formula & symmetry & theory & result \\
\hline
AuSrOBr & Cmcm & DFT-PBE & net moment 0.00 μB per atom \\
GaFeAs$_{2}$O$_{8}$ & P2/m & r2SCAN+U & largest atomic moment 3.98 μB; magnetisation 0.00 T; lead of parallel spins over the best other order -8 meV per magnetic atom \\